Calculated properties

Crystal	Symmetry	Theory	Remark	Energy of formation [eV per atom]
LaCoPtSi2	No. 119	PBE	doubtful: it includes the strain energy of another functional's geometry	-0.85
NiPS3	C2/m	LDA	doubtful: it includes the strain energy of another functional's geometry	-0.36